Calculations on an intermediate of the gas-phase ligand exchange Nb((CH3)3CN)(N(CH3)2)3 + SiH2Cl2 → Nb((CH3)3CN)(N(CH3)2)2Cl + SiH2ClN(CH3)2 (singlet, with both the old and the new bonds, off the path) with PBE0-D3(BJ)//ωB97X-D3(BJ) (remark: not checked against measurements) yield a relative enthalpy ΔH at 298 K (isolated reactants taken as zero) of -43.6 kJ/mol.